amorphous InGaZnO4 (cooled at 270 K/ps), 10 O atoms (those within 4 Å of the defect) at an O vacancy (charge 0; the missing O was bonded to 1 In, 2 Ga and 1 Zn; nearest metals Ga at 1.5 Å, Zn at 1.7 Å, Ga at 2.4 Å, In at 2.5 Å and In at 3.5 Å) / r2SCAN meta-GGA (remark: not checked against measurements; a learned potential made the glass) / mean O 1s binding energy shift in the initial-state approximation, relative to the same atoms without the defect: -0.02 eV